Calculated properties

[r2SCAN+rVV10] α-cristobalite SiO₂(101) surface with 4.9 single silanol groups per nm², band of the Hf-N stretch of N bonded to two C and Hf (mixed with the rock of CH3 bonded to N; symmetric N-C stretch of CH3 bonded to N; the higher in wavenumber of 2 such; 2 modes per cell) at the reacting site after the step Al-O-H* + Hf(NMe2)4 → Al-O-Hf(NMe2)3* + HNMe2 (earlier: AlMe3 monomer binds at O-H and loses Me as CH4, then H2O replaces the grafted group's Me with OH, releasing CH4 (twice)), computational cell 1.6 nm² in area (remark: not checked against measurements; the product may have lower forms): infrared intensity per cell for polarization perpendicular to the surface = 21 km/mol